First-principles data

monoclinic lithium sulphate, -1.5% uniaxial strain along [010] | r2SCAN | longest distance from S to its first shell of neighbours: 1.483 Å | mean transverse strain: 0.504 %